First-principles data

a PdNiIn₂(110) slab in Fm3̄m (9.0 Å film) was studied in DFT-r2SCAN, where its work function φ equals 4.54 eV.
an YRh₄Ga₂Al(101̄0) slab in R3̄m (5.0 Å film) was studied in DFT-r2SCAN, where its work function φ equals 3.92 eV.
Within r²SCAN+SOC, a SnGe₃(112̄0) slab in R3̄ (15.5 Å film) is found to have a work function φ of 4.65 eV.
Within DFT-HSE06, a TaNb₂Al(110) slab in P4/mmm (4.8 Å film) is found to have a work function φ of 4.90 eV.
A (101)-oriented slab of RuIrCu (about 10 Å thick, with Rh for the outermost Cu) was studied in DFT-PBEsol, where its work function φ equals 4.89 eV.
Within PBEsol+SOC, a rock salt neptunium nitride(001) slab (4.8 Å film) is found to have a work function φ of 3.12 eV.
an IrCo₃Ni₂(112̄0) slab in P3m1 (6.4 Å film) was studied in DFT-r2SCAN, where its work function φ equals 4.51 eV.
Within DFT-r2SCAN, an AgGa₃Al(101̄0) slab in P6₃mc (5.1 Å film) is found to have a work function φ of 4.23 eV.
Within HSE12s, a (110)-oriented slab of RuNi₂Cu₂Al₅ (about 8 Å thick (on the ordered crystal's own axes), with Pt for the outermost Al) is found to have a work function φ of 4.87 eV.
a Ti₂CoNiSi₂(010) slab in Pmc2₁ (20.7 Å film) was studied in DFT-HSE06, where its work function φ equals 3.62 eV.
a Ba₆Pt₂Au(101̄0) slab in P3̄1m (6.8 Å film) was studied in DFT-PBEsol, where its work function φ equals 2.36 eV.
The (001) surface of ScCuGa2 in Cmcm (9.5 Å film) was studied in DFT-PBEsol, where its work function φ equals 4.29 eV.